DFT results

crystal; space group; system; functional; result
Ta4VGe3; I4/mcm; (101) surface; DFT-r2SCAN; "r2SCAN-calculated hydrogen adsorption energy ΔE_H -1.05 eV; r2SCAN-calculated nitrogen adsorption energy ΔE_N -2.68 eV; E_ads(H) − E_ads(N) (r2SCAN) 1.63 eV"
Pd₅B; P2₁/c, #14; -; DFT-r2SCAN; "r2SCAN-calculated hydrogen adsorption energy ΔE_H -0.48 eV; r2SCAN-calculated oxygen adsorption energy ΔE_O 0.36 eV; E_ads(H) − E_ads(O) (r2SCAN) -0.84 eV"
Ag₅Cd₈; I-43m, #217; (110)-oriented surface; DFT-r2SCAN; "r2SCAN-calculated hydrogen adsorption energy ΔE_H 0.19 eV; r2SCAN-calculated sulfur adsorption energy ΔE_S -1.09 eV; E_ads(H) − E_ads(S) (r2SCAN) 1.28 eV"
TiZn2Ge; P4/mmm; (111) surface; DFT-r2SCAN; "r2SCAN-calculated hydrogen adsorption energy ΔE_H -0.71 eV; r2SCAN-calculated nitrogen adsorption energy ΔE_N -0.98 eV; E_ads(H) − E_ads(N) (r2SCAN) 0.263 eV"
MnAu₈; I4/mmm, #139; (301)-oriented surface, slab: large; DFT-r2SCAN; "r2SCAN-calculated hydrogen adsorption energy ΔE_H 0.04 eV; r2SCAN-calculated nitrogen adsorption energy ΔE_N 1.63 eV; E_ads(H) − E_ads(N) (r2SCAN) -1.587 eV"
spinel CuCr₂Te₄; -; (100)-oriented surface; DFT-r2SCAN; r2SCAN-calculated hydrogen adsorption energy ΔE_H 0.00 eV
Hf₄TiN₅; R-3m, #166; (10-110)-oriented surface; DFT-r2SCAN; "r2SCAN-calculated hydrogen adsorption energy ΔE_H -0.74 eV; r2SCAN-calculated nitrogen adsorption energy ΔE_N -0.49 eV; E_ads(H) − E_ads(N) (r2SCAN) -0.254 eV"
Ta₄CoNi; I422, #97; (211)-oriented surface; DFT-r2SCAN; "r2SCAN-calculated hydrogen adsorption energy ΔE_H -1.12 eV; r2SCAN-calculated oxygen adsorption energy ΔE_O -2.93 eV; E_ads(H) − E_ads(O) (r2SCAN) 1.81 eV"
BaPdGe3; I4mm; (100) surface; DFT-r2SCAN; "r2SCAN-calculated hydrogen adsorption energy ΔE_H -0.20 eV; CO adsorption energy (r2SCAN) -0.88 eV; E_ads(H) − E_ads(CO) (r²SCAN) 0.68 eV"
PrYMg₄; F-43m, #216; (111)-oriented surface; DFT-r2SCAN; r2SCAN-calculated hydrogen adsorption energy ΔE_H -0.68 eV
Hf₂VFeAl₂; Amm2, #38; (100)-oriented surface; DFT-r2SCAN; "r2SCAN-calculated hydrogen adsorption energy ΔE_H -0.77 eV; r2SCAN-calculated sulfur adsorption energy ΔE_S -3.01 eV; E_ads(H) − E_ads(S) (r2SCAN) 2.24 eV"
CoRu3In; Cm; (100) surface; DFT-r2SCAN; "r2SCAN-calculated hydrogen adsorption energy ΔE_H -0.56 eV; r2SCAN-calculated nitrogen adsorption energy ΔE_N -0.62 eV; E_ads(H) − E_ads(N) (r2SCAN) 0.061 eV"